Simulation summary

| crystal | case | theory | remark | ΔBE(Ti 2p3/2) vs. the substrate peak [eV] |
|---|---|---|---|---|
| bare rutile TiO2(110) | surface Ti atom (bonded to 5 O, and to Cl of the adsorbate; 0.9 Å below the adsorbate-free surface's top heavy atom) beside reacted MoO2Cl2 (split into ClMoO2 (on O and Ti) and Cl (on Ti)), coverage 0.87 per nm² | HSE06 ΔSCF on r2SCAN+rVV10 geometries | its lab check passed, but had no case like this; other products may be lower; less sure, as electrons probably drifted into a level that the hole pulls down; less sure for a transition metal in a compound | 0.13 |
| NH-terminated TiN(111) (1 ML of NH on the sites of the next N layer) | surface Ti atom (bonded to 3 N, and to 2 O of the adsorbate; 0.9 Å above the adsorbate-free surface's top heavy atom) beside intact adsorbed RuO4, coverage 1.08 per nm² | PBEsol ΔSCF on r2SCAN+rVV10 geometries | its lab check passed, but had no case like this; an idealized termination; a bond of the surface opens | 0.73 |